Computed values

InBiTeO<sub>6</sub> [P-31c] by r²SCAN => formation energy -1.40 eV per atom
GaNbRh<sub>2</sub> [I4/mmm] by r²SCAN => modulus of elasticity in shear 77 GPa, Young's modulus (Y) 208 GPa
MgIr2 [P63/mmc] by r²SCAN => D<sub>calc</sub> 14.00 g/cm^3, decomposition energy ΔE<sub>d</sub> (compound minus competing phases) 16 meV/atom, cohesive energy (E<sub>coh</sub>) 5.64 eV per atom, electronic density of states at the Fermi level N(E<sub>F</sub>) 0.73 per eV per atom
Cd<sub>2</sub>Li<sub>3</sub>SbO<sub>6</sub> [C2/m] by r²SCAN => formation energy -1.74 eV per atom
VRbO<sub>3</sub> (101) [Pbcm] by r²SCAN (remark: perhaps lowered by a distortion) => specific surface energy 0.38 J/m^2
Zr<sub>5</sub>ScN<sub>4</sub> [C2/m], dilute Cu solute by r²SCAN => dilute heat of solution of Cu 2.08 eV, solution energy of Cu at the solubility limit 2.52 eV, Cu-induced volume change per dopant atom 12.3 Å3, enthalpy of solution at saturation relative to that from the pure element 0.44 eV
Na<sub>3</sub>SbSe<sub>3</sub> [P2<sub>1</sub>3] by r2SCAN+rVV10 => modulus of elasticity in shear 13 GPa, Young's modulus (Y) 33 GPa
CrIn<sub>31</sub>Te<sub>16</sub>S<sub>32</sub> [Cm] by HSE => theoretical band-gap energy 1.70 eV
V2SiO5 [Fddd] by r²SCAN => theoretical band-gap energy 0.71 eV
Nb2C [P-3m1], (0001) surface by r²SCAN => work function φ 4.62 eV
GaCa<sub>3</sub>O [Pm-3m] by r2SCAN+rVV10 => formation energy -1.54 eV per atom
chalcopyrite AgInS2 [I-42d] by r²SCAN => D<sub>calc</sub> 4.84 g/cm^3, decomposition energy ΔE<sub>d</sub> (compound minus competing phases) -31 meV/atom, cohesive energy (E<sub>coh</sub>) 3.37 eV per atom; vs experimental value: density 4.97 g/cm³ (chalcopyrite)
WBi<sub>2</sub>O<sub>6</sub> (111) [Aea2] by r²SCAN => specific surface energy 0.67 J/m^2
CdSr<sub>2</sub>SbP [Cmc2<sub>1</sub>] by r²SCAN => D<sub>calc</sub> 4.80 g/cm^3, decomposition energy ΔE<sub>d</sub> (compound minus competing phases) 3 meV/atom, cohesive energy (E<sub>coh</sub>) 3.18 eV per atom
SiSeS [P2<sub>1</sub>/c] by r2SCAN+rVV10 => theoretical minimum direct band gap 3.01 eV
layered perovskite Ti<sub>2</sub>La<sub>2</sub>O<sub>7</sub> [P2<sub>1</sub>], interstitial O (O<sub>i</sub>) by r2SCAN, against HSE06's band edges => defect donor level below the conduction band edge 3.44 eV, acceptor charge transition level referenced to the VBM 2.52 eV, energy separation between the deepest defect level and the nearest band edge 1.97 eV
Pd8As2P [C2/m] by r²SCAN => D<sub>calc</sub> 10.31 g/cm^3, decomposition energy ΔE<sub>d</sub> (compound minus competing phases) 28 meV/atom, cohesive energy (E<sub>coh</sub>) 4.21 eV per atom, electronic density of states at the Fermi level N(E<sub>F</sub>) 0.28 per eV per atom
WTi<sub>9</sub>Sc<sub>8</sub>B<sub>36</sub> [R-3m] by GGA-PBEsol => magnetization M 0.00 Bohr magnetons per atom
CoCu<sub>2</sub>Sr<sub>2</sub>O<sub>2</sub>Se<sub>2</sub> [I4/mmm] by r2SCAN+rVV10 => DOS effective mass of electrons m<sub>de</sub> 0.82 m₀, hole DOS mass 4.73 m₀, minimum CB to CB+1 separation ΔE<sub>min</sub> around the CBM 0.05 eV, smallest principal value of the conduction-band effective mass tensor 1.14 m₀, m*<sub>e</sub> along the heaviest axis 1.65 m₀, abs(E<sub>c</sub>↑ − E<sub>c</sub>↓) 0.00 eV
Au<sub>2</sub>Nb (0001) [P6/mmm] by r²SCAN => specific surface energy 1.63 J/m^2
Ho<sub>2</sub>SeI<sub>2</sub> [R-3m] by r2SCAN+D4 => formation energy -1.72 eV per atom
Bi<sub>2</sub>ZnCa [P4/nmm] by r2SCAN+rVV10 => D<sub>calc</sub> 8.03 g/cm^3, cohesive energy (E<sub>coh</sub>) 2.71 eV per atom, electronic density of states at the Fermi level N(E<sub>F</sub>) 0.17 per eV per atom
monoclinic Nb<sub>6</sub>C<sub>5</sub> (010) by BEEF-vdW, on RPBE's structures => H adsorption energy (BEEF-vdW) -0.61 eV, BEEF-vdW adsorption energy of OH -1.11 eV, BEEF-vdW adsorption energy difference E<sub>ads</sub>(H) − E<sub>ads</sub>(OH) 0.50 eV
Pt<sub>3</sub>La (211) [Pm-3m] by r²SCAN (remark: perhaps lowered by a distortion) => specific surface energy 1.21 J/m^2
ZnAg<sub>3</sub>F<sub>6</sub> [P2<sub>1</sub>/c] by r²SCAN => magnetization M 0.00 Bohr magnetons per atom
Al<sub>2</sub>MgPo<sub>4</sub> [I-4] by r2SCAN+rVV10 => formation energy -0.42 eV per atom
orthorhombic IrSi (011) by r²SCAN (remark: on (011), nearest to Ir) => activation barrier E<sub>a</sub> for dissociative adsorption of H<sub>2</sub>(g) calculated with the r2SCAN functional 0.08 eV, r²SCAN transition state energy for dissociative chemisorption of H<sub>2</sub> 0.08 eV
Sc<sub>2</sub>AsSe [R-3m] by r²SCAN => formation energy -1.76 eV per atom
V3Si2O8 [Cmce] by HSE => theoretical minimum direct band gap 1.77 eV
MoGaO<sub>4</sub> [I4<sub>1</sub>md] by harmonic phonons (r2SCAN+U, with PBEsol+U's Born charges) => lowest optical phonon frequency at Γ from r2SCAN+U (negative if imaginary) 143 cm-1, highest Γ-point phonon frequency without LO-TO splitting (r2SCAN+U) 842 cm-1, lowest phonon frequency at cell-doubling wave vectors (r2SCAN+U, negative if imaginary) 88 cm-1, frequency of the most unstable phonon mode from r²SCAN+U (negative, or 0 if all modes are stable) 0 cm-1, maximum phonon frequency (r2SCAN+U) 843 cm-1, average phonon frequency (r2SCAN+U) 394 cm-1
MgTl<sub>2</sub>SiSe<sub>4</sub> [I-42m] by HSE06 with spin-orbit coupling where it matters, at 300 K => m*<sub>DOS</sub>,h (HSE06) 1.18 m₀
double perovskite YBa<sub>2</sub>SbO<sub>6</sub> [Fm-3m] by HSE => volume per atom 14.9 Å³ per atom